Simulation summary

Calculations on scandium on the silicon sublattice at the Si-core 90° Shockley partial dislocation in silicon carbide (F$\bar{4}$3m) (Burgers vector 1/6⟨112⟩, line along ⟨110⟩, glide plane (111), core structure: glide set, with the double-period reconstruction, one defect per 12.3 Å of line) with DFT (r2SCAN) yield a distance between Sc and its closest neighboring atom at the core, charge +1 of 2.11 angstrom, a Löwdin charge on Sc at the dislocation core in charge state +1 of 0.95 e, a lowest-energy site to core center distance (q = +1) of 0.5 angstrom and a ΔV/V (Voronoi) of its most favorable site in the clean core (q = +1) of 10.9 %.